DFT results

With DFT (PBEsol), we obtain for EuMnCoAs2 (I-4m2, tetragonal) (+2.4% uniaxial strain along [110]) (remark: doubtful) a density of states within about 0.2 eV of the Fermi energy of 0.859 states/eV per atom and a spin polarization P close to the Fermi level of 38.64 %.

Calculations on VW (R-3m, rhombohedral) with MACE-MPA-0 (machine-learned potential) yield a volume per atom of 15 Å³ per atom.

With MACE-MPA-0 (machine-learned potential), we obtain for TiCoPtRu (Pmmm) a formation energy per atom of -0.5 eV/atom.

Calculations on Sc2CoAl3 (P6_3/mmc, hexagonal) with DFT (PBE) yield a formation energy per atom of -0.5 eV/atom.

With DFT-LDA, we obtain for SrCaF4 (Imma, orthorhombic) a relative energy vs. R-3m ordering of 0.431 meV/atom.

With GLLB-SC, we obtain for Na3SbS4 (I-43m, cubic) (at 0.5 GPa) a hole effective mass (harmonic mean over directions) of 1.079 m0.

Calculations on VNbO4 (I-4m2) (+0.5% biaxial strain in the (100) plane) with DFT-LDA yield a magnetization M of 0.3 μB per atom.

Calculations on BaCo2As2 (I4/mmm) (+3% biaxial strain in the (001) plane) with DFT (PBEsol) yield a magnetization M of 0.2 μB per atom.